compound  symmetry  method  maximum local magnetic moment [Bohr magnetons]  spontaneous magnetization [T]  FM stabilisation energy against the most favourable competing order [meV per magnetic atom]
Bi2FeKO6  P21, No. 4  r2SCAN  3.68  0.00  -120